Simulation summary

DFT-LDA run on Pd2TeSeI4 [Pm, monoclinic] (remark: doubtful: it includes the strain energy of another functional's geometry) finished: ΔH_mix relative to PdTeI2 (P21/m) and PdSeI2 (P21/m) = 6.865 meV per atom
rev-vdW-DF2 run on Pd4TeSe3I8 [Cm] (remark: doubtful: the cell and its end members may not have kept one structure) finished: ΔH_mix relative to PdTeI2 (P21/m) and PdSeI2 (P21/m) = -0.882 meV per atom